Calculated properties

Within DFT-PBEsol, the (110) surface of Ca3SiO4Br2 (P-1) (8.8 Å film) is found to have an electron affinity of 2.29 eV. Within DFT-r2SCAN, N substituting for Se in Zr5Sb3Se (P63/mcm) (1 in 4) is found to have a substitution energy of -0.92 eV. Within DFT-r2SCAN, Hf substituting for La in Mg6La2Si3 (P31m, trigonal) (1/12 substitution) is found to have a density of states within about 0.4 eV of the Fermi level of 0.216 states/eV per atom. A neutral Rh-site vacancy (4-fold site) in Ba2Rh3IrSn4 (P-4m2, tetragonal) (simulation box of 30 atoms) was studied in rev-vdW-DF2, where its density of states within about 0.4 eV of the Fermi level equals 0.644 states/eV per atom. Ta2WMo3N4 (P4mm, tetragonal) was studied in DFT-PBEsol, where its bulk modulus equals 346 GPa. Within DFT-r2SCAN, Y3Sc3In2N8 (Pm, monoclinic) is found to have a lattice constant a of 6.608 Å, a lattice constant b of 3.325 Å and a lattice constant c of 9.974 Å. A two-dimensional crystal of VSnSe4 (C2/m, monoclinic) (thickness 1 layer) was studied in HSE06+D3(BJ) (remark: doubtful: this k-mesh is coarse for a metal), where its work function equals 6.07 eV. Within DFT-r2SCAN, Sb substituting for S (next to 3 Cd and 1 Hg) in Cd5HgS2Se4 (P3, trigonal) (dopant: Sb, 16.7%) is found to have a net spin moment of the cell of 1 μB and a largest spin moment on one atom of 0.234 μB. The (100) surface of Rb5H3Cl2 (C2/m) (18.7 Å film) was studied in r²SCAN+D3(BJ)-ATM+SOC, where its electron affinity equals 0.32 eV. Within SevenNet-0 (machine-learned potential), elpasolite Rb2NaCrF6(110) surface (8.9 Å thick film) is found to have a surface energy of 0.40 J/m2. Au substituting for Mg in MgTi2Sn (P4/mmm) (1 in 8) was studied in WC, where its density of states within about 0.4 eV of the Fermi level equals 1.044 states/eV per atom. A neutral Mn-on-Ca antisite in a sheet of Ca2MnBr6 (supercell size: 27 atoms, reference: pure elements) was studied in MACE-MPA-0 (machine-learned potential), where its formation energy equals 3.71 eV. Within DFT-HSE06, the (100) surface of La2Rh2In3 (C2/m) (4.7 Å film) (remark: doubtful: it includes the strain energy of another functional's geometry) is found to have a surface energy of 0.77 J/m2. Within DFT-r2SCAN, TaV5Si2 (P-4m2, tetragonal) is found to have a transverse speed of sound in a polycrystal of 2.931 km/s and an elastic Debye temperature of 412.6 K. Within DFT-r2SCAN, a neutral Rh-on-Ag antisite in Mg6RhAg2 (P-3m1, trigonal) (simulation box of 36 atoms) is found to have a mean outward shift of the defect site's first shell of neighbours of -0.057 Å and a largest shift of a host atom of 0.123 Å. Within DFT-HSE06, In substituting for Mg in MgCd3S4 (P3m1, trigonal) (1/4 substitution) (remark: doubtful: it includes the strain energy of another functional's geometry) is found to have a substitution energy of 2.86 eV. Within SG4, TiNb2Mo(110) surface (Fm-3m, cubic) (9.1 Å thick film) (remark: doubtful: it includes the strain energy of another functional's geometry) is found to have a surface energy of 2.41 J/m2. The (100) surface of TiCu4 (Pnma) (8.9 Å film) was studied in DFT (LDA) (remark: doubtful: it includes the strain energy of another functional's geometry), where its surface energy equals 2.26 J/m2. A Sc substitutional in face-centered cubic Rh (1/27 substitution) was studied in DFT-HSE06, where its density of states within about 0.4 eV of the Fermi level equals 0.913 states/eV per atom. Within DFT-PBEsol, Mn2FeCoC4 (C2) is found to have a volume of 9.5 Å³/atom. Within DFT-PBEsol, I substituting for Cl in Cs4HClBr2 (P2/m, monoclinic) (1/4 substitution) is found to have a substitution energy of 0.88 eV. Within OFR2, W substituting for Mo in Mo2Ru3Ni (P-6m2, hexagonal) (dopant: W, 25%) is found to have a density of states within about 0.4 eV of the Fermi level of 1.118 states/eV per atom and a spin polarisation near the Fermi level of -7.72 %. MgZrPt2 (Cmcm) was studied in BEEF-vdW, where its density of states within about 0.4 eV of the Fermi level equals 0.564 states/eV per atom. Within evGW@r²SCAN, CsRbNaAs (P63mc) is found to have a calculated band gap of 0.91 eV.